Formula	System	Theory	Remark	lg(k$_{fwd}$/s⁻¹) at 200 °C	lg(k$_{fwd}$/s⁻¹) at 300 °C	lg(k$_{fwd}$/s⁻¹) at 400 °C
Al(CH$_3$)$_2$Cl_ad → Al(CH$_3$)Cl_ad + CH$_3$_ad on Br-precovered Al$_3$Ti(110) (Al-term., 8.6 Br_ad/nm²)	supercell area of 1.4 nm²	harmonic transition-state theory on rev-vdW-DF2	this method missed its lab check on clean surfaces' barriers; the surface itself rearranges; the layer rearranges into a lower form than its reference; the layer has a lower arrangement that the search missed; counts from the reactant's rearranged layer; the top may be too high, as its layer is in a higher form than the reactant's; may include a further rebuilding of the surface; a lower path, on which other bonds change too, may exist; only an estimate, as no saddle converged; may be too fast, as any rise to the separated fragments isn't counted	-34.4	-26.4	-20.8